{"compound": "Ta4Mo", "space_group": "R-3m", "method": "HISS", "computed band gap [eV]": 0.0}
{"compound": "Mg4HgS2Se3", "space_group": "R3m", "system": "+1.2% shear strain between [11-20] and [0001]", "method": "PBEsol", "computed band gap [eV]": 0.8}
{"compound": "rhombohedral In2PbBr6", "space_group": "R3, no. 146", "method": "r²SCAN+D3(BJ)", "computed band gap [eV]": 2.3}
{"compound": "tetragonal ordered BeSe0.5Te0.5", "space_group": "I-42d, no. 122", "method": "r²SCAN", "computed band gap [eV]": 2.6}
{"compound": "tetragonal MgCu2GeSe4", "space_group": "I-42m, no. 121", "system": "uniaxially strained by -3% along [001]", "method": "GW (G0W0 from HSE06)", "computed band gap [eV]": 1.3}
{"compound": "cubic MnAu2Ga", "space_group": "Fm-3m, no. 225", "method": "r²SCAN+rVV10", "computed band gap [eV]": 0.0}
{"compound": "tetragonal NbPd2Zn", "space_group": "I4/mmm, no. 139", "method": "r²SCAN", "computed band gap [eV]": 0.0}
{"compound": "orthorhombic Ga2Al2As3Sb", "space_group": "Cmm2, no. 35", "method": "LDA", "computed band gap [eV]": 0.4}
{"compound": "LaPd2Ga", "space_group": "R-3m", "system": "on the lattice of LaPd2Sn", "method": "rSCAN", "computed band gap [eV]": 0.0}
{"compound": "monoclinic Cl", "space_group": "P2_1/c, no. 14", "system": "at 1.5 GPa", "method": "BEEF-vdW", "remark": "doubtful: it relaxed to a cell whose proportions differ from the given one's by over 8%", "computed band gap [eV]": 2.7}
{"compound": "tetragonal ordered Mg0.5Zn0.5O", "space_group": "P4/nmm, no. 129", "method": "revPBE0", "computed band gap [eV]": 4.6, "experimental value": "Mg0.5Zn0.5O (alloy): band gap = 4.5 eV (film)"}
{"compound": "NaInTe2", "space_group": "I4/mcm", "method": "M05-2X", "computed band gap [eV]": 3.7}